Q: What does ωB97X-D3(BJ) give for the reactant complex of the gas-phase reaction HfCpCl3 + Si(OH)2(OSiH3)2 → Hf(OSi(OH)(OSiH3)2)CpCl2 + HCl (singlet; second reactant: a molecular model of a geminal silanol; surface modeled: silica)?
A: The entropy at 298 K and 1 bar relative to the separated reactants is -223.4 J/(mol K) and the total Hirshfeld charge on the first reactant's atoms is -0.08 e.

Q: What does ωB97X-D3(BJ) give for an intermediate of the gas-phase ligand exchange Ti(N(CH3)2)3Cp + BH3 → TiH(N(CH3)2)2Cp + BH2N(CH3)2 (singlet, with both the old and the new bonds)?
A: The entropy at 298 K and 1 bar relative to the separated reactants is -199.4 J/(mol K), the Ti-B distance (additional bond between the two reactants) is 2.55 Å, the Ti-B Mayer bond order (additional bond between the two reactants) is 0.20 and the total Hirshfeld charge on the first reactant's atoms is 0.28 e.

Q: What does ωB97X-D3(BJ) give for the product adduct in the gas-phase ligand-exchange reaction of Nb(CH₃)₃Cl₂ with AlH₃ to give NbH(CH₃)₂Cl₂ and AlH₂(CH₃) (singlet)?
A: The entropy at 298 K and 1 bar relative to the separated reactants is -146.1 J/(mol K), the Nb-Al distance (additional bond between the two reactants) is 2.95 Å, the Nb-Al Mayer bond order (additional bond between the two reactants) is 0.33, the Nb-H distance (additional bond between the two reactants) is 1.81 Å, the Nb-H Mayer bond order (additional bond between the two reactants) is 0.58 and the Cl-Al distance (additional bond between the two reactants) is 2.25 Å.

Task: estimate the ωB97X-D3(BJ) result for the reactant complex of the gas-phase reaction CH3CH2OH + Si(OH)3(Si(OH)3) → SiH(OH)3 + Si(OH)3(OCH2CH3) (singlet; second reactant: a molecular model of an oxygen vacancy, which is an Si-Si bond; surface modeled: silica).
Answer: entropy at 298 K and 1 bar relative to the separated reactants -169.1 J/(mol K) and total Hirshfeld charge on the first reactant's atoms 0.05 e

Task: estimate the ωB97X-D3(BJ) result for the reactant complex (RC) for the ligand-exchange reaction Ga(CH₃)₃ + SiH₃N(CH₃)₂ → Ga(N(CH₃)₂)(CH₃)₂ + SiH₃CH₃ in the gas phase (singlet).
Answer: entropy at 298 K and 1 bar relative to the separated reactants -192.8 J/(mol K) and total Hirshfeld charge on the first reactant's atoms -0.25 e

Task: estimate the ωB97X-D3(BJ) result for the reactant complex of the gas-phase oxidative addition Rh(EtCp) + HCl → RhH(EtCp)Cl (triplet).
Answer: entropy at 298 K and 1 bar relative to the separated reactants -123.2 J/(mol K), total Hirshfeld charge on the first reactant's atoms -0.16 e and net spin population on the first reactant's atoms 1.94

Task: estimate the ωB97X-D3(BJ) result for the product complex of the gas-phase ligand exchange ScCl3 + Al(N(CH3)2)3 → Sc(N(CH3)2)Cl2 + Al(N(CH3)2)2Cl (singlet).
Answer: entropy at 298 K and 1 bar relative to the separated reactants -192.7 J/(mol K), Sc-N distance (additional bond between the two reactants) 2.13 Å, Sc-N Mayer bond order (additional bond between the two reactants) 0.60 and total Hirshfeld charge on the first reactant's atoms -0.25 e

Q: What does ωB97X-D3(BJ) (ωB97X-V for some structures) give for the reactant complex of the gas-phase ligand exchange Ni(tmeda)Cl2 + Si2H6 → NiH(tmeda)Cl + SiH3SiH2Cl (triplet; tmeda: tetramethylethylenediamine)?
A: The entropy at 298 K and 1 bar relative to the separated reactants is -153.8 J/(mol K).

Q: What does ωB97X-D3(BJ) give for the product adduct in the gas-phase ligand-exchange reaction of CrO₂Cl₂ with Zn(C₂H₅)₂ to give CrO₂(C₂H₅)Cl and Zn(C₂H₅)Cl (singlet)?
A: The entropy at 298 K and 1 bar relative to the separated reactants is -166.1 J/(mol K) and the total Hirshfeld charge on the first reactant's atoms is -0.34 e.

Task: estimate the ωB97X-D3(BJ) result for the product complex of the gas-phase reaction Si(CH3)3(NHSi(CH3)3) + Si(OH)(OSiH3)3 → Si(CH3)3(OSi(OSiH3)3) + Si(CH3)3(NH2) (singlet; second reactant: a molecular model of a lone silanol; surface modeled: silica).
Answer: entropy at 298 K and 1 bar relative to the separated reactants -212.0 J/(mol K) and total Hirshfeld charge on the first reactant's atoms 0.16 e

Task: estimate the ωB97X-D3(BJ) result for an intermediate in the insertion channel leading to Zr(SiH₂F)F₃ in the gas-phase ZrF₄ + SiH₂ reaction (singlet, with both the old and the new bonds).
Answer: entropy at 298 K and 1 bar relative to the separated reactants -135.7 J/(mol K) and total Hirshfeld charge on the first reactant's atoms -0.11 e

Task: estimate the ωB97X-D3(BJ) result for the Ru(CH₂CHCHCH₂)(CO)₂···SiH₂Cl₂ precursor complex on the gas-phase oxidative-addition pathway to RuH(CH₂CHCHCH₂)(SiHCl₂)(CO)₂ (singlet).
Answer: entropy at 298 K and 1 bar relative to the separated reactants -173.3 J/(mol K), Ru-Cl distance (additional bond between the two reactants) 2.55 Å, Ru-Cl Mayer bond order (additional bond between the two reactants) 0.35 and total Hirshfeld charge on the first reactant's atoms -0.08 e

Task: estimate the ωB97X-D3(BJ) result for the reactant complex of the gas-phase silylation Al(CH3)2Cl + SiH2Cl2 → Al(SiHCl2)(CH3)Cl + CH4 (singlet).
Answer: entropy at 298 K and 1 bar relative to the separated reactants -158.0 J/(mol K), Al-Cl distance (additional bond between the two reactants) 2.55 Å, Al-Cl Mayer bond order (additional bond between the two reactants) 0.32 and total Hirshfeld charge on the first reactant's atoms -0.17 e

Task: estimate the ωB97X-D3(BJ) result for the reactant complex of the gas-phase abstraction GeCl2 + H → GeCl + HCl (doublet).
Answer: entropy at 298 K and 1 bar relative to the separated reactants -99.6 J/(mol K), Ge-H distance (additional bond between the two reactants) 1.55 Å, Ge-H Mayer bond order (additional bond between the two reactants) 0.90, total Hirshfeld charge on the first reactant's atoms 0.03 e and net spin population on the first reactant's atoms 0.89

Task: estimate the ωB97X-D3(BJ) result for the product complex of the gas-phase ligand exchange Ir(acac)(cod) + SiH2Cl2 → Ir(cod)Cl + SiH2ClOC(CH3)(CHC(CH3)(O)) (singlet; acac: acetylacetonate, cod: 1,5-cyclooctadiene).
Answer: entropy at 298 K and 1 bar relative to the separated reactants -176.7 J/(mol K), Ir-Cl distance (additional bond between the two reactants) 2.44 Å, Ir-Cl Mayer bond order (additional bond between the two reactants) 0.43 and total Hirshfeld charge on the first reactant's atoms 0.18 e

Q: What does ωB97X-D3(BJ) give for the reactant complex of the gas-phase abstraction WOCl4 + CH3 → WOCl3 + CH3Cl (doublet)?
A: The entropy at 298 K and 1 bar relative to the separated reactants is -107.2 J/(mol K), the W-C distance (additional bond between the two reactants) is 2.92 Å, the W-C Mayer bond order (additional bond between the two reactants) is 0.30, the total Hirshfeld charge on the first reactant's atoms is -0.08 e and the net spin population on the first reactant's atoms is 0.17.

Q: What does ωB97X-D3(BJ) give for the reactant complex for MoCl₅ + Si(NH₂)₄ → Mo(NHSi(NH₂)₃)Cl₄ + HCl in the gas phase (doublet; second reactant: a molecular model of an amino group; surface modeled: silicon nitride)?
A: The entropy at 298 K and 1 bar relative to the separated reactants is -179.3 J/(mol K), the total Hirshfeld charge on the first reactant's atoms is -0.17 e and the net spin population on the first reactant's atoms is 1.00.

Task: estimate the ωB97X-D3(BJ) result for a ligand-exchange intermediate for CuCl(g) + AlH(CH₃)₂(g) → CuH(g) + Al(CH₃)₂Cl(g) (singlet, with both the old and the new bonds).
Answer: entropy at 298 K and 1 bar relative to the separated reactants -154.8 J/(mol K), Cu-Al distance (additional bond between the two reactants) 2.45 Å, Cu-Al Mayer bond order (additional bond between the two reactants) 0.32 and total Hirshfeld charge on the first reactant's atoms 0.16 e

Q: What does ωB97X-D3(BJ) give for the reactant complex of the gas-phase ligand exchange Rh(MeCp)(chd) + AlH3 → RhH(chd) + AlH2(MeCp) (singlet; chd: 1,3-cyclohexadiene)?
A: The entropy at 298 K and 1 bar relative to the separated reactants is -156.6 J/(mol K), the Rh-Al distance (additional bond between the two reactants) is 2.82 Å, the Rh-Al Mayer bond order (additional bond between the two reactants) is 0.25 and the total Hirshfeld charge on the first reactant's atoms is 0.33 e.

Task: estimate the ωB97X-D3(BJ) result for the product adduct in the gas-phase ligand-exchange reaction of ZrCl₄ with Zn(C₂H₅)₂ to give Zr(C₂H₅)Cl₃ and Zn(C₂H₅)Cl (singlet).
Answer: entropy at 298 K and 1 bar relative to the separated reactants -164.1 J/(mol K), Zr-C distance (additional bond between the two reactants) 2.66 Å, Zr-C Mayer bond order (additional bond between the two reactants) 0.20, Zr-H distance (additional bond between the two reactants) 2.31 Å, Zr-H Mayer bond order (additional bond between the two reactants) 0.15 and Cl-Zn distance (additional bond between the two reactants) 2.34 Å

Q: What does ωB97X-D3(BJ) give for the reactant complex of the gas-phase ligand exchange MoH2Cp2 + Zn(C2H5)2 → MoH(C2H5)Cp2 + ZnH(C2H5) (singlet)?
A: The entropy at 298 K and 1 bar relative to the separated reactants is -189.8 J/(mol K), the Mo-Zn distance (additional bond between the two reactants) is 3.00 Å, the Mo-Zn Mayer bond order (additional bond between the two reactants) is 0.24, the H-Zn distance (additional bond between the two reactants) is 2.06 Å, the H-Zn Mayer bond order (additional bond between the two reactants) is 0.14 and the total Hirshfeld charge on the first reactant's atoms is 0.25 e.

Task: estimate the ωB97X-D3(BJ) result for the reactant complex of the gas-phase reaction HfCpCl3 + SiH(NH2)3 → HfHCpCl2 + SiCl(NH2)3 (singlet; second reactant: a molecular model of a hydride on nitride; surface modeled: silicon nitride).
Answer: entropy at 298 K and 1 bar relative to the separated reactants -209.7 J/(mol K), Hf-Si distance (additional bond between the two reactants) 2.98 Å, Hf-Si Mayer bond order (additional bond between the two reactants) 0.24, Hf-N distance (additional bond between the two reactants) 2.36 Å, Hf-N Mayer bond order (additional bond between the two reactants) 0.42 and total Hirshfeld charge on the first reactant's atoms -0.25 e

Task: estimate the ωB97X-D3(BJ) result for the reactant-side complex in the gas-phase protolytic ligand exchange TiCl₄ + CH₃CH(CH₃)OH → Ti(CH₃CH(CH₃)O)Cl₃ + HCl (singlet).
Answer: entropy at 298 K and 1 bar relative to the separated reactants -161.5 J/(mol K) and total Hirshfeld charge on the first reactant's atoms -0.23 e

Q: What does ωB97X-D3(BJ) give for the product complex of the gas-phase reaction Si(CH3)3(NHSi(CH3)3) + Si(OH)3(Si(OH)3) → Si(CH3)3(Si(OH)3) + Si(CH3)3(NHSi(OH)3) (singlet; second reactant: a molecular model of an oxygen vacancy, which is an Si-Si bond; surface modeled: silica)?
A: The entropy at 298 K and 1 bar relative to the separated reactants is -192.7 J/(mol K) and the total Hirshfeld charge on the first reactant's atoms is -0.05 e.